Task: estimate the HSE06 result for C on N's site next to Ti on Al's site in wurtzite AlN in P63mc (charge -1, spin 1/2, about Cs symmetry, nucleus: Al with 4 N at 1.85 to 1.91 Å, 3.14 Å from the atom with the most spin, mean of 2 alike) (remark: the isotropic part lacks core polarization).
Answer: ²⁷Al isotropic hyperfine coupling constant 9.58 MHz and axial part b of the aluminum-27 hyperfine interaction (A∥ = A_iso + 2b) 1.04 MHz